First-principles data

U₃GeSi₄ [No. 38] / r²SCAN / enthalpy of formation: -0.43 eV atom⁻¹
monocalcium aluminate [No. 11] / r2SCAN+U ΔSCF / Stokes shift of the Ce³⁺ emission: 0.34 eV
BaGeP₂ [No. 92] / r²SCAN / density: 4.32 g/cm^3 / formation energy with respect to competing phases: 24 meV atom⁻¹ / cohesive energy: 3.92 eV atom⁻¹
Zr2ON2 [Pnma] / GGA-PBEsol / compression modulus: 243 GPa
Al₄Ca [No. 139], (110) slab / r²SCAN / work function φ: 3.92 eV
TiIn₄O₄ [No. 82], (112) slab / r2SCAN+rVV10 / surface energy per unit area: 0.36 J/m2
CuK₃S₂ [No. 167] / r2SCAN+rVV10 / enthalpy of formation: -1.08 eV atom⁻¹
Cu₄PdY [No. 216], (111) slab / r²SCAN / surface energy per unit area: 1.51 J/m2